Formula; Space group; Case; Functional; Remark; Result
decomposition of surface-bound SiH2 to surface-bound SiH and hydrogen adatom on Ir(111); -; -; harmonic transition-state theory on RPBE//rev-vdW-DF2; no saddle was found on the path; 300 °C reverse rate constant per site at unit coverages, log10(k/s⁻¹) 6.1
fluorinated wurtzite ZnO(10-10) with 11.9 F/nm²; -; reaction Zn(acac)2* → Zn vacancy + Zn(acac)2(g) at a top Zn atom (originally bonded to 4 F and 1 O), 1.34 nm² slab cell; RPBE//r2SCAN+rVV10; "not checked against measurements; crowded by its periodic images; the surface is metastable, as it has a lower form"; energy change on desorption of the etch product -1.11 eV
amorphous HfO2 with 6.7 OH per nm²; -; "reaction [C5H7O2]* + Hf(NEtMe)4 → NEtMe* + [C5H7O2]Hf(NEtMe)3* (Hf(NEtMe)4 = tetrakis(ethylmethylamido)hafnium) at a full inhibitor layer of acetylacetone (enol) (bound by Hacac + OH* → C5H7O2* + H2O; 3.3 per nm²), less one molecule per cell,, 1.19 nm² cell"; rev-vdW-DF2//r2SCAN+rVV10; "not checked against measurements; one patch of a glass that a learned potential made; other bonds change too"; E(adsorbed products) − E(separated reactants) 0.28 eV
B2 RuAl; Pm-3m; -; RPBE//rev-vdW-DF2; -; formation enthalpy at 298 K including harmonic vibrational contributions -0.630 eV per atom